[r²SCAN] monoclinic RbNaAg4Au2S4 (space group C2/m) (remark: doubtful: the cell and its end members may not have kept one structure): energy of mixing from RbAg2AuS2 and NaAg2AuS2 in the C2/m structure = 5.851 meV/atom